Simulation summary

## BaBiO₆V (P312)
r²SCAN+D3(BJ) results
softest optical mode frequency at q = 0 (negative if unstable): -69.25 cm^-1
mean high-frequency relative permittivity: 5.240
polarization-averaged long-wavelength refractive index: 2.289

## ordered Ga₀.₅Al₀.₅P (C2/m)
DFT-PBEsol results
softest optical mode frequency at q = 0 (negative if unstable): 70.99 cm^-1
isotropic average of the lattice thermal conductivity tensor at 300 K: 29.33 W/m-K
average lattice thermal conductivity of the isotopically pure crystal at 300 K: 30.02 W/m-K

## ordered GaP₀.₂As₀.₄Sb₀.₄ (Imm2), in the unit cell of In₅PAs₂Sb₂
DFT-r2SCAN results
softest optical mode frequency at q = 0 (negative if unstable): 56.72 cm^-1

## Cd₃Hg₄Se₂Te₅ (R3m)
Stillinger-Weber (force field) results
softest optical mode frequency at q = 0 (negative if unstable): 18.83 cm^-1

## V3Zn6Al2Ga (C2/m), -0.75% biaxial strain in the (001) plane
PET-OMat-S (machine-learned potential) results
softest optical mode frequency at q = 0 (negative if unstable): 113.3 cm^-1

## TaPd2Al (P4/mmm), -1% biaxial strain in the (001) plane
DFT-HSE06 results
softest optical mode frequency at q = 0 (negative if unstable): 116.2 cm^-1

## F₆KTa (Fm3̄m)
SevenNet-l3i5 (machine-learned potential) results
softest optical mode frequency at q = 0 (negative if unstable): -34.49 cm^-1

## wurtzite MgSe (P6₃mc)
DFT-PBEsol results
softest optical mode frequency at q = 0 (negative if unstable): 53.86 cm^-1
isotropic average of the lattice thermal conductivity tensor at 300 K: 16.11 W/m-K
basal-plane (⊥ c) lattice thermal conductivity at T = 300 K: 15.23 W/m-K
lattice thermal conductivity κ_L along c at 300 K: 17.88 W/m-K
average lattice thermal conductivity of the isotopically pure crystal at 300 K: 17.20 W/m-K

## CaF₆NaRb₂ (Fm3̄m)
HISS results
softest optical mode frequency at q = 0 (negative if unstable): -147.4 cm^-1

## NiRu₅ (P6̄m2), 5 GPa
DFT-r2SCAN results
softest optical mode frequency at q = 0 (negative if unstable): 83.73 cm^-1

## Cl₅Fr₂OW (I4mm)
DFT-r2SCAN results
softest optical mode frequency at q = 0 (negative if unstable): 26.27 cm^-1

## CoHf₂ (I4/mcm)
DFT-HSE06 results
softest optical mode frequency at q = 0 (negative if unstable): 73.88 cm^-1

## CuS (P6₃mc), biaxially strained by -2.4% in the (0001) plane
DFT-PBEsol results
softest optical mode frequency at q = 0 (negative if unstable): 28.00 cm^-1

## rock-salt GaTe (Fm3̄m), +2.25% equibiaxial strain in (001), other strain components zero
DFT-r2SCAN results
softest optical mode frequency at q = 0 (negative if unstable): 25.83 cm^-1

## LaMn₂Si₂ (I4/mmm)
PET-OMat-S (machine-learned potential) results
softest optical mode frequency at q = 0 (negative if unstable): 145.8 cm^-1

## Sc₂Se (P6₃mc), in the unit cell of Sc₂S
DFT-PBEsol results
softest optical mode frequency at q = 0 (negative if unstable): 69.78 cm^-1

## MgO₃Sn (Cmcm)
DFT-r2SCAN results
softest optical mode frequency at q = 0 (negative if unstable): -80.24 cm^-1
mean high-frequency relative permittivity: 3.800
polarization-averaged long-wavelength refractive index: 1.950

## Au₂GeHgTe₄ (I4̄2m), +1% [100] uniaxial strain
DFT-r2SCAN results
softest optical mode frequency at q = 0 (negative if unstable): 11.07 cm^-1

## B₃N₂P (I4̄m2)
PET-MAD-S 1.6 (machine-learned potential) results
softest optical mode frequency at q = 0 (negative if unstable): 374.2 cm^-1

## Ta3Co (P4/mmm)
DFT-HSE06 results
softest optical mode frequency at q = 0 (negative if unstable): 101.0 cm^-1

## Au₃Hf₂Rh (P4mm), +1% [110] uniaxial strain
SevenNet-0 (machine-learned potential) results
softest optical mode frequency at q = 0 (negative if unstable): 44.86 cm^-1

## chalcopyrite BCuSe₂, biaxially strained by -4.5% in the (100) plane
DFT-PBEsol results
softest optical mode frequency at q = 0 (negative if unstable): 52.41 cm^-1

## Ga₂IrSc (Cmcm)
DFT-r2SCAN results
softest optical mode frequency at q = 0 (negative if unstable): 69.16 cm^-1

## Tl2VF6 (Fm-3m), +1.6% uniaxial strain along [111]
DFT-PBEsol results
softest optical mode frequency at q = 0 (negative if unstable): 43.47 cm^-1